DFT results

Calculations on amorphous Ge17Ag10Se45S28 with r²SCAN+rVV10 (remark: a learned potential made the glass) yield a density (d) of 4.215 g/cc, a Young's modulus of elasticity of 18.9 GPa, an average coordination number Z of 2.83, a bond length averaged over all bonds of 2.408 Å and a formation energy per atom of -0.0809 eV/atom.
Calculations on 85.7ZrO2–14.3La2O3 glass (mol%) with r²SCAN+rVV10 (remark: a learned potential made the glass) yield a density (d) of 5.635 g/cc, a Young's modulus of elasticity of 114 GPa, an average cation coordination number of 6.53, a bond length averaged over all bonds of 2.230 Å and a formation energy per atom of -3.69 eV/atom.
Calculations on amorphous Ga9Te53S38 with r²SCAN with HSE06's shift (remark: a learned potential made the glass) yield an index of refraction (n) for 1550 nm light of 3.924.
Calculations on 90TiO2–10WO3 glass (mol%) with r²SCAN with HSE06's shift (remark: a learned potential made the glass) yield a calculated Tauc band gap of 3.88 eV and an index of refraction (n) for 633 nm light of 2.387.
Calculations on amorphous Ta68Bi26Pb6 oxide with r²SCAN+rVV10 (remark: a learned potential made the glass) yield a density (d) of 8.145 g/cc, a Young's modulus of elasticity of 77.0 GPa, an average cation coordination number of 5.90, a bond length averaged over all bonds of 2.112 Å and a formation energy per atom of -2.64 eV/atom.
Calculations on 83SiO2–17Al2O3 glass (mol%) with r2SCAN meta-GGA (remark: a learned potential made the glass) yield an ε(0) of 4.61.
With r²SCAN+rVV10, we obtain for 63SiO2–21.2La2O3–15.8ZrO2 glass (mol%) (remark: a learned potential made the glass) a density (d) of 4.461 g/cc, a Young's modulus of elasticity of 87.1 GPa, an average cation coordination number of 5.53, a bond length averaged over all bonds of 2.135 Å and a formation energy per atom of -3.38 eV/atom.
With r²SCAN+rVV10, we obtain for B47N41H12 glass (2.816 g/cc) (remark: a learned potential made the glass) a Young's modulus of elasticity of 420 GPa.
With r²SCAN with HSE06's shift, we obtain for 78.6Ta2O5–21.4TiO2 glass (mol%) (remark: a learned potential made the glass) a calculated Tauc band gap of 4.44 eV and an index of refraction (n) for 633 nm light of 2.167.
Calculations on Ge36S50Te14 glass with r2SCAN meta-GGA (remark: a learned potential made the glass) yield an ε(0) of 10.0.
With r²SCAN+rVV10, we obtain for Si0.49Y0.3Al0.21O1.313N0.288 glass (remark: a learned potential made the glass) a density (d) of 3.572 g/cc, a Young's modulus of elasticity of 112 GPa, an average cation coordination number of 4.82, a bond length averaged over all bonds of 1.960 Å and a formation energy per atom of -2.92 eV/atom.
With r²SCAN+rVV10, we obtain for Sb50As20S30 glass (remark: a learned potential made the glass) a density (d) of 5.057 g/cc, a Young's modulus of elasticity of 28.6 GPa, an average coordination number Z of 2.80, a bond length averaged over all bonds of 2.645 Å and a formation energy per atom of -0.0166 eV/atom.